a-SiO2 slab with 4.1 surface OH per nm², reaction O-H* + Hf(NMe2)4 → O-Hf(NMe2)3* + HNMe2 (Hf(NMe2)4 = tetrakis(dimethylamido)hafnium) at a full inhibitor layer of butyl(dimethylamino)dimethylsilane (bound by SiMe2(nBu)(NMe2) + H* → SiC6H15* + C2H7N; 2.1 per nm²), less one molecule per cell,, 1.45 nm² cell by rev-vdW-DF2//r2SCAN+rVV10 (remark: not checked against measurements; one patch of a glass that a learned potential made; the slab has a lower form) → energy of the adsorbed products relative to the separated reactants -1.83 eV, overall reaction energy, separated reactants to separated products -1.48 eV
elementary step CCHCHCHC* + * → CHCHCHC* + C* on Ru(10-11) by rev-vdW-DF2 (remark: not checked against measurements) → energy change of the surface reaction, each species adsorbed on its own -0.48 eV
H2* + Cl* -> HCl* + H* step on the Mo(110) slab by r2SCAN+rVV10//rev-vdW-DF2 (remark: not checked against measurements) → energy change of the surface reaction, each species adsorbed on its own 1.55 eV
reaction IrCp(CO)2* → Ir(CO)2* + (Cp)* on Ir(211) by r2SCAN+rVV10//rev-vdW-DF2 (remark: this method puts whole depositions too far uphill; a pose with a barely broken bond is lower) → energy change of the surface reaction, each species adsorbed on its own -0.86 eV
the reaction HCOOH* + Cl* → HCOO* + HCl* on W(110) by RPBE//rev-vdW-DF2 (remark: not checked against measurements) → energy change of the surface reaction, each species adsorbed on its own 1.18 eV
the reaction Rh(acac)3* → Rh(CH3C(O)CHC(CH2)O)(acac)2* + H* on Rh(111) precovered with 15.9 Si per nm², 1.57 nm² cell, acac: acetylacetonate by RPBE//rev-vdW-DF2 (remark: this method puts whole depositions too far uphill) → energy change of the surface reaction, each species adsorbed on its own 1.46 eV
otherwise H-covered Si(001)-2×1, reaction SiCl3* + H* → SiCl2* + HCl(g) (elimination from an adsorbed fragment; the group's Cl leaves with the other site's H) at neighbouring atoms of two dimers in one row (Si-SiCl3 and Si-H), 2.36 nm² cell by HSE06-D3(BJ)//r2SCAN+rVV10 (remark: not checked against measurements) → energy of reaction to the separated products, best of the sites examined 2.10 eV
reaction Al(CH3CH(CH2)CH3)(hfac)* → Al(CH3CH(CH2)CH3)* + hfac* on Al-terminated θ-CuAl2(001), hfac: hexafluoroacetylacetonate by r2SCAN+rVV10//rev-vdW-DF2 (remark: this method puts whole depositions too far uphill; the surface itself rearranges) → energy change of the surface reaction, each species adsorbed on its own 0.56 eV